Q: What does rev-vdW-DF2 give for the band of the C-H stretch of CH bonded to two C and Ru (5 modes per cell) at the reacting site after the step O-H* + RuCpEt(CO)2 → O-Ru(C5H5)(CO)2* + C2H6 on hydroxylated (101) face of α-cristobalite SiO₂ with 4.9 OH nm⁻² present as single silanols (1.6 nm² surface cell) (remark: not checked against measurements; the product may have lower forms)?
A: The surface-normal component of the infrared intensity per cell is 6.9 km/mol.